DFT results

1. Nb2Co3Ir3 [Pmmm]: r2SCAN + SOC orbital moments (spins along a, Nb) 0.000 μB, orbital moments (spins along c, Nb) 0.003 μB
2. intermetallic FeNi₃Zn [C2/m]: r2SCAN + SOC orbital moments (spins along c, Fe) 0.059 μB, orbital moments (spins along b, Fe) 0.054 μB
3. V2CrPtN [P4/mmm]: r2SCAN + SOC orbital moments (spins along a, Cr) 0.001 μB
4. zirconium ruthenium zinc germanide ZrRu₄Zn₂Ge [P4/mmm]: r2SCAN + SOC orbital moments (spins along c, Zr) -0.004 μB, orbital moments (spins along c, Ru) 0.034 μB, orbital moments (spins along a, Ru) 0.034 μB